DFT results

SnO<sub>2</sub> (tin(IV) oxide) [No. 180] by DFT-PBE => lattice parameter a 6.035 Å, cell length c 6.645 Å, ρ 3.583 g cm⁻³, mean NN distance 1.951 Å; vs observed: SnO2 (cassiterite, P42/mnm): density 6.95 g/cm³ (single crystal)
HoNi4P2 [P42/mnm] by DFT-PBE => lattice parameter a 7.066 Å, cell length c 3.600 Å
spinel LiV<sub>2</sub>O<sub>4</sub> by DFT-PBEsol => lattice parameter a 8.148 Å, ρ 4.244 g cm⁻³, mean NN distance 1.918 Å, shortest V–X distance (X in the first shell) 1.961 Å, d<sub>max</sub> from V to its first coordination shell 1.961 Å; vs observed: a = 8.22 Å (spinel)
SiGe<sub>2</sub>N<sub>4</sub> [No. 122], -0.5% biaxial strain in the (001) plane by DFT-PBEsol => lattice parameter a 6.697 Å, cell length c 6.650 Å, ρ 5.108 g cm⁻³, mean NN distance 1.772 Å, shortest N–X distance (X in the first shell) 1.742 Å, d<sub>max</sub> from N to its first coordination shell 1.846 Å